SiO2 (amorphous, surface OH: 4.1 nm⁻²), band of the symmetric C-H stretch of CH3 bonded to C (mixed with the symmetric C-H stretch of CH2 bonded to C and O; one mode per cell) at the reacting site after the step O-H* + SiMe3(OEt) → O-SiMe2(OEt)* + CH4, slab model with a cell area of 1.5 nm² by DFT-PBEsol (remark: one small patch, and a learned potential made the glass; the product may have lower forms) → mean length of the stretching bonds 1.103 Å
amorphous phase of In-Ga-Zn-O with 3:2:1 cation stoichiometry, O atom (bonded to 3 In and 1 Ga; 2.91 Å from the defect) at an O vacancy (charge 0; the missing O was bonded to 3 In and 1 Ga; nearest metals Ga at 1.6 Å, In at 2.0 Å, In at 2.6 Å, In at 2.6 Å and In at 3.6 Å) by LAK on r²SCAN geometries (remark: such values missed their lab check; a learned potential made the glass) → quadrupole coupling C_Q of ¹⁷O 1.42 MHz